Calculated properties

When Hf_Y in double perovskite Ba2O6SbY (1 out of 4) is calculated with DFT (PBEsol) (remark: doubtful), the net spin moment of the cell is 0.554 μB and the largest spin moment on one atom is 0.028 μB.
When a neutral F vacancy in BaMnPF (space group P4/nmm) (32-atom cell) is calculated with HSE06 hybrid DFT, the net spin moment of the cell is 31.5 μB and the largest spin moment on one atom is 3.582 μB.
When Cu4Hg2ISn2Te7 (space group Cm, no. 8) (two solute atoms far from each other) is calculated with r2SCAN+SOC (remark: doubtful: it includes the strain energy of another functional's geometry), the interaction energy of the pair (negative for attraction) is -0.160 eV.
We ran HSE06 hybrid DFT on a neutral Pt vacancy in Sr2CaPt6PdB2 (space group P-1) (36-atom cell, from the pure elements) (remark: doubtful: it includes the strain energy of another functional's geometry) and found that its formation energy is 2.55 eV.
We ran DFT (PBEsol) on Cu2GePd6 (space group C2/m, no. 12) and found that its bulk modulus is 186 GPa.
We ran optPBE-vdW on Cu2MnGeS4 (space group Fmm2) and found that its computed band gap is 0.00 eV. Experimentally, Cu2MnGeS4 (Pmn21) has a band gap of 2.21 eV.
We ran optB88-vdW on Ca2O8Sn3 (space group C2/m, no. 12) and found that its computed widest gap near the Fermi level is 2.618 eV and its computed gap between filled and empty levels is 2.618 eV.
We ran EAM (force field) on AgAu2Cu2Pd2 (space group C2/m, no. 12) and found that its shear modulus (Hill average) is 37.58 GPa, its Young's modulus (Hill average) is 104.2 GPa, its Poisson's ratio (Hill average) is 0.387, its longitudinal speed of sound in a polycrystal is 3.897 km/s, its transverse speed of sound in a polycrystal is 1.676 km/s and its elastic Debye temperature is 229.0 K.
We ran MS1 on AsBa3O2PSe6 (space group P3m1, no. 156) (remark: doubtful) and found that its hole mass (harmonic mean over directions) is 0.755 m_e.
We ran DFT (PBEsol) on Zr_W^0 in V4WZr (space group F-43m, no. 216) (24 atoms/cell) and found that its density of states within about 0.4 eV of the Fermi level is 1.306 states/eV per atom.
We ran DFT (PBEsol) on AsCuKRb (space group Ama2, no. 40) and found that its volume is 28.7 Å³/atom.
When an AsRhZr(010) slab (space group Pnma, no. 62) (7.8-Å-thick slab) is calculated with DFT (PBEsol), the density of states within about 0.2 eV of the Fermi level is 0.585 states/eV per atom.
When Al_Ru^0 (8-fold site) in Al4PtRu3 (space group R-3m, no. 166) (32 atoms/cell) is calculated with r2SCAN meta-GGA, the mean outward shift of the defect site's first shell of neighbours is 0.111 Å and the largest shift of a host atom is 0.117 Å.
We ran r2SCAN+SOC on the (110) surface of Ti2Pt2InBi (space group I-42d) (8.8 Å film) (remark: doubtful: it includes the strain energy of another functional's geometry) and found that its surface energy is 1.55 J/m2.
We ran HSE06+D3(BJ) on Mo4S5Se2Te (space group P3m1, no. 156) and found that its computed widest gap near the Fermi level is 0.391 eV and its computed gap between filled and empty levels is 0.391 eV.
When Ni_Co (site 2 of 2) in Co3Cu4 (space group R-3m, no. 166) (x_Ni = 16.7%) is calculated with rMS-RPBEl, the density of states within about 0.4 eV of the Fermi level is 0.631 states/eV per atom, the spin polarisation near the Fermi level is -44.96 %, the net spin moment of the cell is 8.919 μB and the largest spin moment on one atom is 1.812 μB.